Simulation summary

LAK + defect scattering theory run on RhSi (Pnma, orthorhombic), Rh_Si (remark: not checked against measurements; only the initial slope, as a whole at.% may add far less) finished: average residual resistivity per at.% over crystal directions, dilute limit = 253 μΩ cm per at.%
RPBE//rev-vdW-DF2 run on surface step NbBr* + H* → Nb* + HBr* over Si-terminated NbSi2(10-12) (remark: this method puts whole depositions too far uphill; the surface itself rearranges) finished: Δ_rE for separately adsorbed species = 2.47 eV
r2SCAN-D4//ωB97X-D3(BJ) run on dissociation of gaseous VO(NH2)3 into VO(NH2)2 and NH2 (remark: not checked against measurements) finished: bond dissociation energy at 0 K = 3.21 eV
r2SCAN-D4//ωB97X-D3(BJ) run on electron-impact production of F⁺ from gaseous XeF with neutral Xe and 2 free electrons in the final state (remark: not checked against measurements) finished: thermochemical onset at 0 K = 18.04 eV
r2SCAN+rVV10 on r2SCAN geometries run on an extra Mo atom in amorphous Al2O3, charge +1, Fermi level at mid-gap, mean over cells' lowest sites (remark: not checked against measurements; a learned potential made the glass; the glass settled further in some cells) finished: dissolution energy relative to bulk Mo = 3.58 eV, solution energy relative to an isolated Mo atom = -2.41 eV
r2SCAN+rVV10 run on one Ag atom on free-standing graphene with a single C vacancy under 2% biaxial tensile strain (remark: this method missed its lab check) finished: −ΔE_ads at the most stable site, relative to the free atom = 2.45 eV, ΔE_TS for atom permeation, referenced to the gas-phase atom = -0.06 eV, adsorption energy at the most stable site relative to bulk Ag, negative if more stable than the bulk = 0.71 eV, E_TS for penetration vs. bulk Ag = 3.10 eV, lowest-energy-site energy with respect to an adatom on the pristine monolayer = -2.17 eV, transition-state energy for passing through the sheet, relative to an adatom on the pristine sheet = 0.22 eV
RPBE on rescaled r2SCAN geometries run on RuO2 (P42/mnm, tetragonal), neutral V_Ru, removed Ru referred to the pure element (remark: not checked against measurements; run without spin, though r2SCAN would give the crystal moments) finished: defect formation enthalpy ΔH_f = 2.4 eV
PBE0-D3(BJ)/SMD//B3LYP-D4 run on the aqueous cleavage of the Hf-O bond of HfF3-OSi(OH)3 (a cluster model of a silicate of Hf) by HF, 3 further explicit waters, etchant at 1 mol/L, an alternative to the lowest path found, a path on which the metal first binds the new group (remark: this method missed its lab check; the metal has fewer neighbors than in many solids, so may react far more easily than its film; the metal may hold too few waters; ωB97M-V's barriers on metals are below measured ones; forms with a further bridge, which can be much lower, were left out) finished: effective activation Gibbs energy at 25 °C (maximum rise above the lowest preceding minimum, reactants included) = 41.0 kJ mol⁻¹
optB88-vdW//rev-vdW-DF2 run on the reaction CCHCC* → CHC* + C2* on Ir(211) (remark: not checked against measurements) finished: Δ_rE for separately adsorbed species = -0.81 eV
optB88-vdW//rev-vdW-DF2 run on CHCHC* on Si-terminated IrSi(011) (setting with b < a < c) (remark: the same calculation in rev-vdW-DF2 missed its lab check) finished: energy of formation from CH4(g) and H2(g) = 3.81 eV
r2SCAN+rVV10 run on clean NiAl(110) surface, surface Ni atom (bonded to 6 Al and 3 Ni, and to S of the adsorbate; 0.1 Å above the adsorbate-free surface's top heavy atom) beside reacted SF6 (split into F3S (on Ni) and 3 × F (on Al)), coverage 1.08 per nm² (remark: other products may be lower) finished: shortest Ni–Al bond = 2.48 Å, d_max(Ni–Al) = 2.64 Å, d_min(Ni–Ni) = 2.75 Å, max. Ni-Ni bond distance = 2.90 Å, nickel–sulfur bond distance to the adsorbate = 1.96 Å
RPBE ΔSCF on r2SCAN+rVV10 geometries run on Ru(0001), with a quarter layer of O in hcp hollows (2×2), C atom (bonded to 3 H and C; one of 2 alike) of intact adsorbed tricarbonyl(2,3-dimethylbutadiene)ruthenium, coverage 0.99 per nm² (remark: not checked against measurements; at best metastable, as a reacted form is lower; the hole is probably overscreened in this small cell) finished: core-level C 1s binding-energy shift (relative to C bonded to 3 H and C in gaseous Ru(dmbd)(CO)3, after adding the adsorbate-free surface's work function) = -0.81 eV
DFT (PBEsol) run on YCI (C2/m, monoclinic), r2SCAN structure, axes b < a < c (remark: without dispersion, so weakly bound layers or chains may lie too far apart) finished: v_F (Fermi-surface average) = 5.58 ×10⁵ m/s
RPBE on rescaled r2SCAN geometries run on W2C (P-31m), interstitial H, another low site, H next to 6 W and 2 C, 2.10 Å from the nearest ideal W site (remark: not checked against measurements) finished: relative energy E_rel with respect to the site most favoured by r2SCAN (H with 6 W and 2 C neighbours, no zero-point correction) = 0.06 eV
rev-vdW-DF2//r2SCAN+rVV10 run on gaseous In(C2H5)3 (remark: only r2SCAN+rVV10 has a lab check's verdict) finished: dimerisation energy per dimer formed, with bound dimers negative = -0.40 eV
ωB97M-V/SMD//B3LYP-D4 run on cleavage of the Si–N bond in the silicon nitride model cluster Si(OH)3-N(SiH3)2 by aqueous HF2⁻ in the presence of NH4⁺, 3 further explicit waters, etchant at 1 mol/L, its parts already together, associative path (remark: this method missed its lab check; ωB97M-V's Si-N barriers are far below those from measured etch rates) finished: gas-phase electronic term ΔE‡_gas of the Gibbs energy of activation at 25 °C = 11.7 kJ mol⁻¹, continuum solvation contribution to the Gibbs energy of activation at 25 °C = -20.8 kJ mol⁻¹, zero-point correction to the Gibbs free energy barrier at 25 °C = 14.7 kJ mol⁻¹, thermal enthalpy contribution to the Gibbs free energy of activation at 25 °C = -1.3 kJ mol⁻¹, −TΔS contribution to ΔG‡ at 25 °C = 58.4 kJ mol⁻¹
HSE06 on r2SCAN geometries run on F-Si(111) with one Si-F bond on each topmost Si atom, recoil ejection of SiF from the surface, kick along the outward normal to the group SiF as a whole, which has 3 Si-Si bonds to the surface and whose Si lies 1.61 Å below the highest atom, 1.15 nm² cell at 0 K (remark: the same calculation in r2SCAN missed its lab check on differences between elements' cohesive energies) finished: frozen-fragment dissociation energy for loss of neutral SiF = 6.21 eV
LAK on r2SCAN geometries run on amorphous InGaZnO4 (cooled at 270 K/ps), Ga atom (neighbours O at 1.86, 1.92, 1.95, 2.01 and 2.10 Å; nearest metal Ga at 3.01 Å; 4.83 Å from the defect) at an O vacancy holding one H (charge 0; as H on metal; the missing O was bonded to 1 In, 1 Ga and 2 Zn; nearest metals Zn at 1.7 Å, In at 2.1 Å, Ga at 2.3 Å, Zn at 2.4 Å and In at 3.4 Å) (remark: not checked against measurements; a learned potential made the glass; it may ionize in a larger cell; the isotropic part lacks core polarization; this form is never the stable one in HSE06) finished: ⁶⁹Ga Fermi-contact hyperfine constant = 87.7 MHz, principal value of A(⁶⁹Ga) with the smallest magnitude = 85.7 MHz, ⁶⁹Ga HFC tensor principal value of intermediate magnitude = 85.9 MHz, principal ⁶⁹Ga hyperfine coupling constant of largest magnitude = 91.6 MHz
ωB97M-V/SMD//B3LYP-D4 run on first transition state in the aqueous cleavage of the Ti-N bond of Ti(OH)3-NHTi(OH)3 (a cluster model of the oxidised surface of a nitride of Ti) by H2SO4, 3 further explicit waters, etchant at 1 mol/L, its parts already together, a path on which the metal first binds the new group; at this point: Ti-O forms finished: Wiberg bond index of the Ti–N bond to the leaving group = 0.49, central Ti atomic charge (IAO) = 1.48 e, IAO atomic charge on the departing N atom = -0.91 e, Wiberg bond index (WBI) for the incipient Ti–O bond = 0.11
HSE06 on r2SCAN+rVV10 geometries run on Mg-Si co-doped wurtzite AlN with 8.33% Mg and 8.33% Si on the cation sites, (0001) film at +1% biaxial strain, one quasi-random Al40Mg4Si4N48 cell (remark: this method missed its lab check) finished: calculated electronic band gap (counting any defect levels) = 4.8 eV
B2GP-PLYP-D3(BJ)//ωB97X-D3(BJ) run on gas-phase dissociative ionization e⁻ + SbCl2(OMe) → SbCl2 + OCH3⁺ (rearranged) + 2 e⁻ (remark: not checked against measurements) finished: thermochemical onset at 0 K = 10.33 eV
PBEsol ΔSCF on r2SCAN geometries run on 4H-SiC (P63mc), P on C's site, 4H polytype, charge +1, on the C site with 4 Si at 1.89 Å, atom: P with 4 Si at 2.14 to 2.15 Å, part of the defect (remark: such values missed their lab check, which had only other elements) finished: ΔE_B(P 2p) relative to P_Si (q = +1) = -2.84 eV
transition-state theory on r2SCAN+rVV10 run on clean TiN(100) surface, MoO2Cl2 adsorbed on a full inhibitor layer of 1,2,4-triazole (bound by triazole → C2H2N3* + ½ H2; 5.6 per nm²), less one molecule per cell,, 1.78 nm² cell, gas at 10 Pa (remark: not checked against measurements; with estimated vibrations) finished: log10(equilibrium coverage) of the molecularly adsorbed species at 400 °C, as a fraction of sites and with reactions neglected = -0.6
ωB97M-V//ωB97X-D3(BJ) run on gaseous AsMe2(SMe), name: (methanethiolato)dimethylarsine (remark: not checked against measurements) finished: vertical IP = 8.45 eV, adiabatic IP = 7.93 eV